First-principles data

According to DFT (PBE), hcp Hf ([11-20] axis strained uniaxially by +1%) has an electronic density of states near the Fermi level (within about 0.2 eV) of 0.791 states/eV per atom, a mean Fermi velocity ⟨vF⟩ of 4.002 10⁵ m/s, an elastic strain energy of 0.921 meV per atom and a tension-positive uniaxial stress of 1.371 GPa.